HSE06 hybrid DFT run on Si-I, As-Si pair (As_Si–Si_i), most stable geometry for each charge state (remark: the pair may not be bound) finished: ΔEf (q = +3, EF = E_VBM) at a hydrostatic volume change ΔV/V0 = -1.5% = 149 meV, ΔEf (q = +3, EF = E_VBM) at a hydrostatic volume change ΔV/V0 = +1.5% = -145 meV, strain-induced change in formation energy of the defect in charge state +3 with the Fermi level at the valence band maximum, most favourable orientation, (001) biaxial strain of -2% = 497 meV, E_form(ε = -1%) − E_form(ε = 0), uniaxial σ ∥ [110], q = +3, EF = EV, lowest-energy orientation = 267 meV, E_form(ε = +1%) − E_form(ε = 0), uniaxial σ ∥ [110], q = +3, EF = EV, lowest-energy orientation = 56 meV
HSE06 hybrid DFT run on monoclinic HfO2, Cu dopant on a Hf site (CuHf), most stable geometry for each charge state (remark: the spin is unsure; the supercell may bias an open shell's anisotropy; not checked against measurements) finished: ΔEf (q = -1, EF = E_VBM) at a hydrostatic volume change ΔV/V0 = -1.5% = -32 meV, ΔEf (q = -1, EF = E_VBM) at a hydrostatic volume change ΔV/V0 = +1.5% = 48 meV, change in defect formation energy at -2% biaxial strain in the (001) plane for charge state -1, with the Fermi level at the VBM = -136 meV, change in defect formation energy at +2% biaxial strain in the (001) plane for charge state -1, with the Fermi level at the VBM = 107 meV, ΔE^f (q = -1, EF = Ev, σ ∥ [100], ε = -1%) = 25 meV, ΔE^f (q = -1, EF = Ev, σ ∥ [100], ε = +1%) = -22 meV
HSE06 hybrid DFT run on 4H-SiC, H-O pair (H_i–O_i), most stable geometry for each charge state (remark: not checked against measurements) finished: ΔEf (q = +1, EF = E_VBM) at a hydrostatic volume change ΔV/V0 = -1.5% = 248 meV, ΔEf (q = +1, EF = E_VBM) at a hydrostatic volume change ΔV/V0 = +1.5% = -239 meV, change in defect formation energy at -2% biaxial strain in the (001) plane for charge state +1, with the Fermi level at the VBM = 757 meV, change in defect formation energy at +2% biaxial strain in the (001) plane for charge state +1, with the Fermi level at the VBM = -534 meV, E_form(ε = -1%) − E_form(ε = 0), uniaxial σ ∥ [100], q = +1, EF = EV, lowest-energy orientation = 110 meV, E_form(ε = +1%) − E_form(ε = 0), uniaxial σ ∥ [100], q = +1, EF = EV, lowest-energy orientation = -134 meV
HSE06 hybrid DFT run on 2H-AlN, O-vacancy pair (ON–VAl), most stable geometry for each charge state (remark: not checked against measurements) finished: ΔEf (q = -2, EF = E_VBM) at a hydrostatic volume change ΔV/V0 = -1.5% = 64 meV, ΔEf (q = -2, EF = E_VBM) at a hydrostatic volume change ΔV/V0 = +1.5% = -78 meV, change in defect formation energy at -2% biaxial strain in the (001) plane for charge state -2, with the Fermi level at the VBM = 543 meV, change in defect formation energy at +2% biaxial strain in the (001) plane for charge state -2, with the Fermi level at the VBM = -714 meV, E_form(ε = -1%) − E_form(ε = 0), uniaxial σ ∥ [100], q = -2, EF = EV, lowest-energy orientation = 103 meV, E_form(ε = +1%) − E_form(ε = 0), uniaxial σ ∥ [100], q = -2, EF = EV, lowest-energy orientation = -131 meV
HSE06 hybrid DFT run on wurtzite GaN (P63mc), Na on Ga's site, in its lowest form at each charge (remark: not checked against measurements) finished: formation energy relative to the unstrained crystal at -1.5% hydrostatic volume strain, defect charge 0 = 165 meV, formation energy relative to the unstrained crystal at +1.5% hydrostatic volume strain, defect charge 0 = -167 meV, strain-induced shift in formation energy under -2% in-plane biaxial strain on (001), charge state q = 0 = 281 meV, strain-induced shift in formation energy under +2% in-plane biaxial strain on (001), charge state q = 0 = -366 meV, change in defect formation energy at -1% strain under uniaxial stress along [100] for charge state 0, most favorable orientation = 51 meV, change in defect formation energy at +1% strain under uniaxial stress along [100] for charge state 0, most favorable orientation = -61 meV
HSE06 hybrid DFT run on corundum (Al2O3), H-H pair (H_i–H_i), most stable geometry for each charge state (remark: not checked against measurements) finished: ΔEf (q = +2, EF = E_VBM) at a hydrostatic volume change ΔV/V0 = -1.5% = 198 meV, ΔEf (q = +2, EF = E_VBM) at a hydrostatic volume change ΔV/V0 = +1.5% = -199 meV, change in defect formation energy at -2% biaxial strain in the (001) plane for charge state +2, with the Fermi level at the VBM = 379 meV, change in defect formation energy at +2% biaxial strain in the (001) plane for charge state +2, with the Fermi level at the VBM = 56 meV, E_form(ε = -1%) − E_form(ε = 0), uniaxial σ ∥ [100], q = +2, EF = EV, lowest-energy orientation = 60 meV, E_form(ε = +1%) − E_form(ε = 0), uniaxial σ ∥ [100], q = +2, EF = EV, lowest-energy orientation = -6 meV